Calculated properties

| Crystal | Symmetry | Method | Result |
|---|---|---|---|
| C10H9ClO2 | P-1 | r2SCAN+rVV10 | shortest H–O distance 1.01 Å; shortest C–H distance 1.08 Å; shortest C–O distance 1.24 Å; C–C nearest-neighbor distance 1.35 Å; shortest C–Cl distance 1.74 Å |
| AuPd6Ta | P4/mmm | r²SCAN | Pd–Pd nearest-neighbor distance 2.73 Å; shortest Ta–Pd distance 2.73 Å; shortest Pd–Au distance 2.79 Å |
| Zr2NiRu | P4/mmm | r²SCAN | shortest Zr–Ni distance 2.78 Å; shortest Zr–Ru distance 2.81 Å |
| Sn2ZnY | P4/mmm | r²SCAN | shortest Y–Sn distance 3.18 Å; shortest Zn–Sn distance 3.18 Å |
| ScNaK2O3 | Cmme | r²SCAN | shortest Sc–O distance 1.94 Å; shortest Na–O distance 2.34 Å; shortest K–O distance 2.79 Å |
| Zr2IrSi2 | C2/m | r²SCAN | shortest Ir–Si distance 2.37 Å; shortest Zr–Si distance 2.71 Å |
| ordered CoGa0.5Al0.5 | P4/mmm | r²SCAN | shortest Co–Ga distance 2.46 Å; shortest Co–Al distance 2.47 Å |
| Pt5MnTi4 | Pmmm | r²SCAN | shortest Ti–Pt distance 2.75 Å; shortest Mn–Pt distance 2.76 Å |
| C10H6Br6HgN2 | C2/m | r2SCAN+rVV10 | shortest Hg–Br distance 2.76 Å |
| Ga2KCsCl8 | R-3 | r2SCAN+rVV10 | shortest Ga–Cl distance 2.18 Å; shortest K–Cl distance 3.13 Å; shortest Cs–Cl distance 3.57 Å |
| ordered K1.5Na0.5Se | Ibam | r2SCAN+rVV10 | shortest Na–Se distance 2.94 Å; shortest K–Se distance 3.19 Å |
| BaBi(SeO3)2Cl | Cmc21 | r²SCAN | shortest Se–O distance 1.68 Å; shortest Bi–O distance 2.27 Å; shortest Ba–O distance 2.78 Å; shortest Bi–Cl distance 3.15 Å |